formula & symmetry & functional & remark & ⟨ε∞⟩ & directionally averaged long-wavelength refractive index \\
\hline
MgHgZn2S4 & P3m1 & PBE & doubtful & 6.170 & 2.484 \\